crystal & space group & system & theory & remark & result & observed \\
\hline
BaO2 & Cmce & fluorine substituting for oxygen (F(O)) (site 1 of 2), 1 out of 16 & HSE06 & doubtful: it includes the strain energy of another functional's geometry & substitutional energy -2.1 eV & - \\
SrTiO3(11-20) surface & R-3 & t_film = 10.7 Å & HISS & - & conduction band minimum below the vacuum level 1.3 eV & SrTiO3 (Pm-3m): electron affinity 3.9 eV \\
DyAgTe2 & P-421m & - & HISS & - & max. atomic spin moment m_s 5.015 μ_B & - \\
TaVMoRu & P4mm & rhenium substituting for molybdenum (Re(Mo)), 1 out of 8 & PBEsol & - & mean density of states in a window of roughly ±0.4 eV centred on E_F 0.623 states/eV per atom & - \\